Computed values

| Compound | System | Functional | Remark | Result |
|---|---|---|---|---|
| a-InGaO (In:Ga = 2:1) | In atom (bonded to 5 O; to 6 O without the defect; 3.35 Å from the defect) at an O vacancy holding one H (charge -1; as H on metal; the missing O was bonded to 2 In and 1 Ga; nearest metals Ga at 1.5 Å, In at 2.0 Å, In at 2.6 Å, In at 3.2 Å and Ga at 3.2 Å) | DFT (r2SCAN) | such values missed their lab check, which had only other elements; a learned potential made the glass; it may ionize in a larger cell; metals trap two of the electrons, and in HSE06 such forms are almost never as stable as charge +1 | ¹¹⁵In nuclear quadrupole coupling constant (C_Q) 355 MHz; EFG asymmetry parameter η 0.46 |
| a-InZnO (In:Zn = 5:1) | In atom (bonded to 6 O; to 5 O without the defect; 2.70 Å from the defect) at interstitial H (charge -1; as a hydroxyl; nearest metals In at 2.4 Å, In at 2.7 Å, In at 2.8 Å, In at 2.8 Å and Zn at 3.2 Å) | LAK on r²SCAN geometries | such values missed their lab check, which had only other elements; a learned potential made the glass; it may ionize in a larger cell; metals trap two of the electrons, and in HSE06 such forms are almost never as stable as charge +1; includes a lasting rearrangement of the glass | ¹¹⁵In nuclear quadrupole coupling constant (C_Q) -221 MHz |